Computed values

formula & symmetry & case & method & remark & result \\
\hline
W$_{2}$Mo$_{2}$S$_{7}$Se & No. 6 & -1% (001) biaxial strain & GFN1-xTB (tight binding) & doubtful: it relaxed to a cell whose proportions differ from the given one's by over 8% & harmonic mean of the directional hole effective masses 0.842 m_e; E(ε) − E(0) 2.295 meV atom⁻¹; average of the two in-plane principal stresses (tension taken as positive) -2.151 GPa \\
sinoite (Si$_{2}$N$_{2}$O) & - & uniaxial strain ε = -2.4% along [100] & LDA & - & m$_{e}$* 0.48 m_e \\
HfTiO$_{4}$ & No. 31 & - & PBEsol & - & cell volume per atom 19 Å³ per atom \\
Fe$_{2}$Pt$_{3}$PdNi$_{2}$ & No. 25 & - & PBE & - & crystallographic density D$_{x}$ 13.95 g/cm^3; average nearest-neighbor distance ⟨d$_{NN}$⟩ 2.629 angstrom; cell length a 3.786 angstrom; lattice parameter b 3.825 angstrom; unit cell dimension c 7.570 angstrom; avg. NN distance at the Pt site (12 neighbors) 2.700 angstrom \\
LiCaAlP$_{2}$ & No. 47 & -0.75% (001) biaxial strain & PBE & doubtful & E(ε) − E(0) -0.412 meV atom⁻¹ \\
Si2GeSn & Pmma & -0.8% uniaxial strain along [100] & SCAN & - & mean density of states in a window of roughly ±0.2 eV centred on E$_{F}$ 0.108 states/eV per atom \\
cubic pyrochlore Y$_{2}$Ge$_{2}$O$_{7}$ & - & uniaxial strain ε = +2.4% along [111] & PET-MAD-S 1.6 (machine-learned potential) & - & E(ε) − E(0) 5.777 meV atom⁻¹; σ$_{uniaxial}$ (tensile > 0) 6.831 GPa \\
P$_{4}$S$_{5}$ & No. 11 & uniaxial strain ε = +1.5% along [001] & rev-vdW-DF2 & doubtful & harmonic mean of the directional hole effective masses 1.571 m_e \\